| Compound | Symmetry | System | Functional | Remark | Result |
|---|---|---|---|---|---|
| Si₃N₄/Al₀.₂₅Ga₀.₇₅N stack with interfaces on the polar Al₀.₂₅Ga₀.₇₅N faces | - | N atom (bonded to 3 Si at 1.76 to 1.82 Å; 3.3 Å from the defect's centre; 1.5 Å into the amorphous Si3N4 from the interface at the N face (000-1) of Al0.25Ga0.75N) at an N vacancy (charge +1; 1.4 Å into the amorphous Si3N4 from the interface at the N face (000-1) of Al0.25Ga0.75N) in a stack | HSE06 ΔSCF | atoms' shifts narrowly missed their lab check; one small model of the interface; atoms move off their sites; includes this model's interface dipole | N 1s core-level shift relative to the mean binding energy inside defect-free Al₀.₂₅Ga₀.₇₅N 0.62 eV |
| hydroxylated α-cristobalite SiO₂(101) (single silanols, 4.9 OH/nm²) | - | N atom (in C12H34N4Zr; bonded to H, 2 C and Zr; donating an H bond to O) of reacted Zr(NEtMe)4 (turned into C12H34N4Zr (with H2 from the slab, on O)), adsorbate coverage of 0.61 per nm² | r2SCAN ΔSCF on r2SCAN+rVV10 geometries | not checked against measurements; other products may be lower | ΔBE(N 1s) vs. N bonded to 2 C and Zr in Zr(NEtMe)4(g) 2.24 eV; initial-state part of the N 1s shift (relative to N bonded to 2 C and Zr in gaseous Zr(NEtMe)4) 2.28 eV; final-state (screening) part of the N 1s shift (relative to N bonded to 2 C and Zr in gaseous Zr(NEtMe)4) -0.04 eV |
| clean NiAl(110) surface | - | N atom (bonded to N, and to Al and 2 Ni of the surface) of intact adsorbed N2O, adsorbate coverage of 1.08 per nm² | PBEsol ΔSCF on r2SCAN+rVV10 geometries | not checked against measurements; at best metastable, as a reacted form is lower | N 1s core-electron binding energy shift (ΔCEBE) from N-bound N in N₂O vapor, vacuum-referenced by adding the adsorbate-free surface's work function -5.36 eV |
| Al₂O₃ on (0001) Al₀.₂₅Ga₀.₇₅N | - | N atom (bonded to 1 H at 1.02 Å and 3 Ga at 1.96 to 1.98 Å; 1.0 Å into the Al0.25Ga0.75N from the interface at the N face (000-1) of Al0.25Ga0.75N) in a stack | r2SCAN ΔSCF on HSE06 geometries | atoms' shifts narrowly missed their lab check; one small model of the interface; the glass has partly ordered | N 1s core-electron binding energy shift (ΔCEBE), with the Al₀.₂₅Ga₀.₇₅N interior average set to zero 1.04 eV |
| bare Rh(111) | - | N atom (bonded to 2 C and Ta, and to Rh of the surface; one of 3 alike) of intact adsorbed Ta(NMe2)5, coverage 1.01 per nm² | RPBE ΔSCF on r2SCAN+rVV10 geometries | not checked against measurements; at best metastable, as a reacted form is lower | core-level N 1s binding-energy shift (relative to N bonded to 2 C and Ta in gaseous Ta(NMe2)5, 1.45, 1.45 and 2.04 Å from its heavy neighbours, after adding the adsorbate-free surface's work function) 0.60 eV |
| Si₃N₄ on (001) silicon | - | N atom (bonded to 1 H at 1.02 Å and 3 Si at 1.79 to 1.88 Å; bonded to the added H; 2.0 Å into the amorphous Si3N4 from the interface) at interstitial H (charge +1; 1.5 Å into the amorphous Si3N4 from the interface) in a stack | PBEsol ΔSCF on HSE06 geometries | atoms' shifts narrowly missed their lab check; one small model of the interface | N 1s BE shift (reference: mean peak position inside the amorphous Si₃N₄, defect absent) 2.11 eV; initial-state contribution to the N 1s core-level shift relative to the mean line position inside defect-free amorphous Si₃N₄ 1.90 eV; core-hole screening part of the nitrogen 1s XPS peak shift from the mean position inside the defect-free amorphous Si₃N₄ layer 0.21 eV |
| NiSi(010) (clean surface, Pnma indexing, b = shortest axis) | - | N atom (bonded to O, and to Si and Ni of the surface) of intact adsorbed NO, adsorbate coverage of 0.89 per nm² | PBEsol ΔSCF on r2SCAN+rVV10 geometries | not checked against measurements; the thin slab distorts; the surface is metastable, as it has a lower form; at best metastable, as a reacted form is lower | N 1s BE shift from N with 3 bonded H neighbors in NH₃ vapor (WF of the adsorbate-free surface added) -2.60 eV |
| Si₂N₂O | Cmc2₁ | V_N-Al_Si pair, charge 0, atom: N with 2 Si at 1.69 to 1.70 Å and 1 Al at 1.78 Å, 1.8 Å from the defect | r2SCAN ΔSCF | such values missed their lab check | binding-energy shift of the N 1s photoemission peak from its position in the defect-free material -0.61 eV; N 1s BE shift due to initial-state effects, relative to the perfect lattice -0.50 eV; final-state contribution to the N 1s core-level shift relative to the perfect crystal -0.11 eV |
| clean MgO(100) surface | - | N atom (bonded to 2 C and Zr) of intact adsorbed Zr(NEtMe)4, adsorbate coverage of 0.71 per nm² | HSE06 ΔSCF on r2SCAN+rVV10 geometries | not checked against measurements | ΔBE(N 1s) vs. N bonded to 2 C and Zr in Zr(NEtMe)4(g) -0.93 eV |
| β-Si₃N₄ | - | As_Si center, charge -1, atom: N with 2 Si at 1.72 Å and 1 As at 1.90 Å, 1.8 Å from the defect | PBEsol ΔSCF on r2SCAN geometries | such values missed their lab check | N 1s BE shift referenced to the same crystallographic site in the pristine host -0.79 eV; N 1s core-level shift with respect to the site-averaged pristine bulk value -0.70 eV |
| (110) surface of molybdenum with a 2×1 superstructure of oxygen in threefold hollows at half-monolayer coverage | - | N atom (in C6H18N3Ti; bonded to 2 C and Ti, and to Mo of the surface) of the adsorbed product of the step Ti(NMe2)4 → Ti(NMe2)3* + NMe2*, adsorbate coverage of 0.89 per nm² | r2SCAN ΔSCF on r2SCAN+rVV10 geometries | not checked against measurements; the product may have lower forms | N 1s binding energy shift with respect to N bound to 2 C and one Ti in gas-phase TDMAT (work function of the adsorbate-free surface added) 0.42 eV; initial-state part of the N 1s shift (relative to N bonded to 2 C and Ti in gaseous Ti(NMe2)4, after adding the adsorbate-free surface's work function) 2.56 eV; final-state (screening) part of the N 1s shift (relative to N bonded to 2 C and Ti in gaseous Ti(NMe2)4, after adding the adsorbate-free surface's work function) -2.14 eV |
| O-covered Ir(111) (0.25 ML, fcc sites, 2×2) | - | N atom (bonded to 3 F, and to Ir of the surface) of intact adsorbed NF3, adsorbate coverage of 0.98 per nm² | PBEsol ΔSCF on r2SCAN+rVV10 geometries | not checked against measurements; at best metastable, as a reacted form is lower | N 1s BE shift from N with 3 bonded F neighbors in NF₃ vapor (WF of the adsorbate-free surface added) -3.30 eV |